DFT results

compound & symmetry & case & theory & result \\
\hline
Sc4As2O & I4/mmm & (211) surface & r²SCAN+rVV10 & work function 3.31 eV \\
B3 Ca4 Li1 N6 & Im$\bar{3}$m & neutral boron-site vacancy (V$_{\mathrm{B}}$), B-rich chemical potentials & r²SCAN & ΔE$_{f}$ 4.71 eV \\